| compound | symmetry | case | experiment | method | remark | result |
|---|---|---|---|---|---|---|
| CsIO6Sr2 | R3 | - | - | PBEsol | doubtful | lattice parameter a 6.093 Å; average nearest-neighbor distance 2.097 Å |
| Ag3AuO2 | R-3m | - | - | HSE06 | - | lattice parameter a 6.985 Å; cell parameter along the c axis 7.776 Å; density 8.378 g/cc; average nearest-neighbor distance 2.052 Å |
| Tl2HSBr | P21/m | - | - | r2SCAN | - | lattice parameter a 6.611 Å; b 4.660 Å; cell parameter along the c axis 9.399 Å; density 6.374 g/cc; average nearest-neighbor distance 2.396 Å; β (conventional cell) 110.1 deg |
| Sr2CrNbO6 | C2/m | - | - | HSE06 | not the ground state | lattice parameter a 9.628 Å; b 5.558 Å; cell parameter along the c axis 5.574 Å; density 5.681 g/cc; average nearest-neighbor distance 2.095 Å; β (conventional cell) 125.4 deg |
| Ca6S5Se | C2/m | -3% strain applied along the [100] axis | - | r2SCAN | - | lattice parameter a 6.816 Å; b 12.25 Å; cell parameter along the c axis 7.074 Å; density 2.858 g/cc; average nearest-neighbor distance 2.821 Å; smallest first-neighbour distance of calcium 2.785 Å |
| MoSe2TaTe2 | P3m1 | (0001)-plane biaxial strain: +1.6% | - | r2SCAN+rVV10 | - | lattice parameter a 3.552 Å; cell parameter along the c axis 13.51 Å; density 7.764 g/cc; average nearest-neighbor distance 2.643 Å; smallest first-neighbour distance of molybdenum 2.576 Å; distance from molybdenum to the furthest atom in its first coordination sphere 2.733 Å |
| wurtzite MgTe | P6_3mc | (0001)-plane biaxial strain: -1.5% | unstrained MgTe (wurtzite, P63mc): a = 4.53, c = 7.35 Å, density = 3.86 g/cm³ (calculated (X-ray) density) | r2SCAN | - | lattice parameter a 4.504 Å; cell parameter along the c axis 7.542 Å; density 3.807 g/cc; average nearest-neighbor distance 2.777 Å; smallest first-neighbour distance of tellurium 2.777 Å; distance from tellurium to the furthest atom in its first coordination sphere 2.797 Å |
| Mg5O6Zn | P-4m2 | - | - | r2SCAN | - | lattice parameter a 5.574 Å; cell parameter along the c axis 5.564 Å; density 2.718 g/cc; average nearest-neighbor distance 1.965 Å; smallest first-neighbour distance of zinc 1.988 Å; distance from zinc to the furthest atom in its first coordination sphere 1.988 Å |
| TiNbGaAl | Pmmm | - | - | r2SCAN | - | lattice parameter a 3.911 Å; b 4.004 Å; cell parameter along the c axis 4.088 Å; density 6.159 g/cc; average nearest-neighbor distance 2.799 Å |
| Al2AsSb | P-4m2 | -1.2% biaxial strain in the (001) plane | - | r2SCAN | - | lattice parameter a 4.142 Å; cell parameter along the c axis 6.002 Å; density 4.042 g/cc; average nearest-neighbor distance 2.525 Å; smallest first-neighbour distance of antimony 2.627 Å; distance from antimony to the furthest atom in its first coordination sphere 2.627 Å |
| AlGa2N2P | P3m1 | - | - | r2SCAN | - | lattice parameter a 3.361 Å; cell parameter along the c axis 8.456 Å; density 4.524 g/cc; average nearest-neighbor distance 2.015 Å |
| O2S | C2/c | - | - | rVV10 | doubtful | lattice parameter a 7.813 Å |